DFT results

| Compound | Space group | Case | Method | Computed band gap [eV] |
|---|---|---|---|---|
| Ca2H2ClBr | P4mm | -3% (001) biaxial strain | r2SCAN+D3(BJ) | 4.31 |